Calculated properties

According to SCAN, Mn substituting for In in delafossite CuInO2 in R-3m (1 in 7) has a net spin magnetisation per cell of 4 Bohr magnetons and a maximum spin magnetic moment on a single atom of 3.954 Bohr magnetons.

According to PBEsol, Ga substituting for Sn in HfSnSe4 in P-3m1 (1 in 6) (remark: doubtful: the moment doesn't fit the electron count, so bands are partly filled on this k-mesh) has a net spin magnetisation per cell of 0.753 Bohr magnetons and a maximum spin magnetic moment on a single atom of 0.122 Bohr magnetons.

At the optPBE-vdW level, vanadium substituting for Zr in rhombohedral ordered Zr0.75Ti0.25Se2 in R-3m (sublattice concentration 1/6) (remark: doubtful: the moment doesn't fit the electron count, so bands are partly filled on this k-mesh) shows a net spin magnetisation per cell of 1.201 Bohr magnetons and a maximum spin magnetic moment on a single atom of 1.292 Bohr magnetons.

According to PBEsol+SOC, a neutral Mg vacancy in Mg2NiO3 in P-3m1 (54-atom cell) has a net spin magnetisation per cell of 15.99 Bohr magnetons, a maximum spin magnetic moment on a single atom of 1.516 Bohr magnetons and a largest single-atom μ_orb (magnitude) of 0.136 Bohr magnetons.

According to DD-r²SCANH, neutral antisite Mg on the Sn sublattice (site 1 of 2) in orthorhombic CsRbMgSn in Amm2 (periodic cell with 32 atoms) has a net spin magnetisation per cell of 2 Bohr magnetons and a maximum spin magnetic moment on a single atom of 0.145 Bohr magnetons.

According to LDA, Cu substituting for Zn (site 3 of 3) in monoclinic Zn3Mo2O9 in P21/m (sublattice concentration 1/6) has a net spin magnetisation per cell of 1 Bohr magnetons and a maximum spin magnetic moment on a single atom of 0.617 Bohr magnetons.

According to PBEsol, Cr substituting for Ga in rock-salt GaN (sublattice concentration 1/27) has a net spin magnetisation per cell of 3 Bohr magnetons and a maximum spin magnetic moment on a single atom of 2.559 Bohr magnetons.

At the rMS-RPBEl level, Bi substituting for Mg in tetragonal Mg2AgInS4 in I-42m (sublattice concentration 1/10) (remark: doubtful: the moment doesn't fit the electron count, so bands are partly filled on this k-mesh) shows a net spin magnetisation per cell of 0.747 Bohr magnetons and a maximum spin magnetic moment on a single atom of 0.197 Bohr magnetons.

At the OFR2 level, Al substituting for Ge (site 2 of 2) in rhombohedral ordered GeZr0.5Ti0.5O3 in R3m (sublattice concentration 1/6) shows a net spin magnetisation per cell of 1 Bohr magnetons and a maximum spin magnetic moment on a single atom of 0.231 Bohr magnetons.

According to HSE06, neutral Cu at an interstitial site in trigonal RaCoTeO6 in P312 (periodic cell with 27 atoms) has a net spin magnetisation per cell of 2 Bohr magnetons and a maximum spin magnetic moment on a single atom of 0.552 Bohr magnetons.

According to r2SCAN, P substituting for S (site 2 of 2) in monoclinic Rb2Ag2GeS4 in C2/c (sublattice concentration 1/16) has a net spin magnetisation per cell of 1 Bohr magnetons and a maximum spin magnetic moment on a single atom of 0.324 Bohr magnetons.

At the LDA level, In substituting for vanadium in orthorhombic NbVO5 in Pnma (sublattice concentration 1/4) (remark: doubtful) shows a net spin magnetisation per cell of 2.002 Bohr magnetons.